Calculated properties

Formula; Symmetry; Case; Theory; Result
sodium nickel germanide (Na₃NiGe₃); No. 63; wavelength: 633, thickness: 10; r2SCAN+rVV10; "b* (yellowness/blueness) 10; C* 10; solar absorptance of a flat surface 58 %; T_vis (daylight, 10 nm thick film) 46 %; hyperbolic bandwidth 0.60 eV; reflectivity difference ΔR between polarisations at λ = 633 nm 24 points"
YPt2Al2; I4/mmm; wavelength: 633, thickness: 10; PBEsol; "b* (yellowness/blueness) 20; C* 20; solar absorptance of a flat surface 32 %; T_vis (daylight, 10 nm thick film) 40 %; hyperbolic bandwidth 0.00 eV; reflectivity difference ΔR between polarisations at λ = 633 nm 2 points"
YRu2SiC; Cmcm; wavelength: 633, thickness: 10; PBEsol; "b* (yellowness/blueness) 3; C* 3; solar absorptance of a flat surface 46 %; T_vis (daylight, 10 nm thick film) 24 %; hyperbolic bandwidth 0.00 eV; reflectivity difference ΔR between polarisations at λ = 633 nm 16 points"
Sr2TaReO6; Fm-3m; wavelength: 633, thickness: 10; PBEsol; "b* (yellowness/blueness) 45; C* 46; solar absorptance of a flat surface 54 %; light transmittance τ_v for a 10-nm-thick layer 56 %; hyperbolic bandwidth 0.00 eV"
indium gallium selenide (In₄Ga₃Se₃); No. 147; wavelength: 633, thickness: 10; r2SCAN+rVV10; "b* (yellowness/blueness) 16; C* 17; solar absorptance of a flat surface 31 %; T_vis (daylight, 10 nm thick film) 34 %; hyperbolic bandwidth 0.33 eV; reflectivity difference ΔR between polarisations at λ = 633 nm 33 points"
lutetium hafnium ruthenium silicide (LuHf₂Ru₃Si₃); No. 38; wavelength: 633, thickness: 10; r2SCAN+rVV10; "b* (yellowness/blueness) 2; C* 2; solar absorptance of a flat surface 46 %; T_vis (daylight, 10 nm thick film) 21 %; hyperbolic bandwidth 0.72 eV; reflectivity difference ΔR between polarisations at λ = 633 nm 15 points"
L21 YPd₂In; -; wavelength: 633, thickness: 10; PBEsol; "b* (yellowness/blueness) 20; C* 27; solar absorptance of a flat surface 35 %; T_vis (daylight, 10 nm thick film) 62 %; hyperbolic bandwidth 0.00 eV; reflectivity difference ΔR between polarisations at λ = 633 nm 0 points"
Ta-Al compound Ta₈Al; No. 139; wavelength: 633, thickness: 10; PBE; "b* (yellowness/blueness) 10; C* 10; solar absorptance of a flat surface 36 %; light transmittance τ_v for a 10-nm-thick layer 24 %; hyperbolic bandwidth 0.00 eV"